Q: What does r2SCAN give for TaNbCN in R3m?
A: The bulk resistivity × MFP, basal plane is 6.828 10⁻¹⁶ Ω m² and the ρ0λ along c is 22.09 10⁻¹⁶ Ω m².

Task: estimate the HSE06 result for rhombohedral Ca₂ScIO₆ in R3, rhombohedral.
Answer: theoretical band gap 3.87 eV

Q: What does PBEsol give for tetragonal intermetallic CoPt₂Fe₂ in I4mm, tetragonal?
A: The transverse wave speed cT in a polycrystalline solid is 2.525 km s⁻¹ and the θD^el is 359.6 K.

Task: estimate the r2SCAN result for monoclinic RbSnInBr₄Cl₂ in C2, monoclinic ((001)-plane biaxial strain: -0.8%).
Answer: volume 37.2 Å³ per atom

Task: estimate the r2SCAN+SOC result for monoclinic intermetallic Ta₂Nb₇ in C2/m, monoclinic ((100)-plane biaxial strain: -1%).
Answer: electronic density of states near the Fermi level (within about 0.2 eV) 1.394 states/eV per atom

Q: What does r2SCAN give for trigonal AlBNP in P3m1, trigonal (remark: without LO-TO splitting)?
A: The highest optical phonon frequency at Γ is 834 cm⁻¹.

Task: estimate the DD-RSH-CAM result for monoclinic SrZn₂Cl₄F₂ in C2/m, monoclinic.
Answer: theoretical band gap 7.81 eV

Q: What does PET-OMat-S (machine-learned potential) give for tetragonal calcium platinum hydride (Ca₂PtH₄) in I4/mmm, tetragonal?
A: The ΔEf is -0.64 eV atom⁻¹.

Task: estimate the r2SCAN result for Zr2AgAl in P4/mmm.
Answer: volume 19.4 Å³ per atom

Task: estimate the PET-OMAD-S (machine-learned potential) result for chalcopyrite CuAlS₂ in I4̄2d, tetragonal (biaxially strained by +3% in the (110) plane, cell otherwise fixed).
Answer: ΔE vs. the undeformed cell 19.28 meV per atom and average in-plane stress (σxx + σyy)/2 (tensile > 0) 5.334 GPa

Task: estimate the PET-OMat-S (machine-learned potential) result for triclinic barium selenide (Ba₂Se₃) in P1̄, triclinic (remark: doubtful: it relaxed to a cell whose proportions differ from the given one's by over 8%).
Answer: volume 35.3 Å³ per atom

Task: estimate the r2SCAN result for orthorhombic scandium nickel phosphide (Sc₂NiP) in Amm2, orthorhombic.
Answer: crystal density 4.465 g/cm³, mean nearest-neighbor separation 2.532 Å, unit cell dimension a 3.755 Å, unit cell dimension b 3.654 Å, c 9.735 Å and average P-site bond length (9 nearest neighbors) 2.653 Å